rhombohedral Au2SnSb2 [R-3m], (0001)-oriented surface, 8.0 Å thick | PBEsol | work function: 4.3 eV
cubic Ba2WAlO6 [Fm-3m], Zn atom occupying an Al lattice site, 1 in every 4 substituted | HSE06 (remark: doubtful: the run may have ended in a false, metastable or unconverged electronic or spin state) | ΔE_sub: 1.5 eV